First-principles data

- V2NiPt3Si6 (vanadium nickel platinum silicide) (space group Fmm2): r2SCAN theoretical band gap Eg 0.00 eV
- GaO (space group P41212), (001) surface, 9.0 Å film: HSE06 theoretical band gap Eg 0.00 eV
- As2S2Se (space group P21/c): HISS theoretical band gap Eg 2.24 eV [observed: As2S2Se (amorphous): optical gap 1.79 eV (298 K, photon energy where absorption coefficient is about 8 cm-1, optical transmission)]
- BiAlTe3 (bismuth aluminum telluride) (space group P21/m), (110) slab, 11.1 Å thick film: HISS+SOC theoretical band gap Eg 1.16 eV
- La-Pt-Ni-In compound La2Pt3NiIn2 (space group P3m1), (11-20) slab, 9.1 Å thick film: HISS theoretical band gap Eg 0.00 eV
- TiTa2Ge6 (titanium tantalum germanide), slab model of the (001) surface, thickness ≈ 14 Å, indexed as {0001} in the underlying hexagonal cell, Mo substituted for the outermost Ta: HSE06 theoretical band gap Eg 0.00 eV
- Mo-Rh compound MoRh2 (space group Pnma), (001) slab, 16.4 Å thick film: PBEsol theoretical band gap Eg 0.00 eV [observed: bulk MoRh2 (ε, hexagonal, P63/mmc): band gap 0 eV (a metal, no gap)]
- K2MgCoH6 (potassium magnesium cobalt hydride) (space group P-3m1): HSE06 theoretical band gap Eg 0.00 eV
- Rh-Pd-Zn-Ga compound RhPdZnGa (space group F-43m), (110) slab, 12.7 Å thick film: HSE06 theoretical band gap Eg 0.00 eV
- Ga2PSb (space group C2/m), (010) slab, 7.3 Å thick film: HSE06 theoretical band gap Eg 0.00 eV
- ThCl4 (thorium(IV) chloride) (space group I41/a), (110) slab, 9.1 Å thick film: r²SCAN+SOC theoretical band gap Eg 4.27 eV
- Sr-Ru-Ga compound SrRuGa (space group P4/nmm), (101) slab, 15.1 Å thick film: MS1 theoretical band gap Eg 0.00 eV